Computed values

## adsorbate-free Ru(0001), band of the antisymmetric Ru-O stretch of O bonded to C and three Ru (mixed with the skeletal bend at Ru bonded to O and 9 Ru; 2 modes per cell) at the reacting site before the step OMe* + H* → MeOH (earlier: MeOH dissociates at a bond to H), A_cell = 1.0 nm²
r2SCAN+rVV10 results
remark: such values missed their lab check in r2SCAN+rVV10
harmonic wavenumber (intensity-weighted mean): 337 cm-1
harmonic wavenumber with D in place of H: 324 cm-1

## CH3NCH2CHN(CH2)CH3* → CH3NCH2CH* + CH3NCH2* on Ni/Si-terminated NiSi(111)
rev-vdW-DF2 results
remark: this method missed its lab check
activation barrier from the adsorbed reactant: 0.95 eV